First-principles data

NbLiSe$_{2}$ (space group P6$_{3}$/mmc) was studied in HSE06+D3, where its atomic volume equals 16.7 A^3/atom.
Within r2SCAN+U, Cr$_{3}$K$_{2}$Cl$_{2}$F$_{6}$ (space group P2$_{1}$/c) is found to have a net magnetization of 0.00 μB/atom.
CoKO$_{2}$ (space group I$\bar{4}$2d) was studied in r2SCAN, where its theoretical density equals 3.70 g/cc, its energy relative to competing phases equals 22 meV atom⁻¹ and its E$_{coh}$ per atom equals 4.27 eV/atom. When CoKO2 (tetragonal, P4/nmm) is measured, the density is 3.65 g/cm³ (powder, directly measured, not X-ray density).
Within r2SCAN+rVV10, Bi$_{2}$Ba$_{2}$O$_{2}$S$_{3}$ (space group C2/m) is found to have a net magnetization of 0.00 μB/atom.
Within PBE, LaUO4 (space group I41/a) is found to have a formation enthalpy of -3.37 eV/atom.
Within r2SCAN+rVV10, Be$_{2}$I$_{3}$Br (space group C2) is found to have a theoretical density of 4.35 g/cc, an energy relative to competing phases of 15 meV atom⁻¹ and an E$_{coh}$ per atom of 3.03 eV/atom.
Within r2SCAN, half-Heusler PdMgSb is found to have a formation enthalpy of -0.67 eV/atom.
CeLiCs$_{2}$Br$_{6}$ elpasolite was studied in r2SCAN+rVV10 (remark: the magnetic order is undecided), where its net magnetization equals 0.10 μB/atom.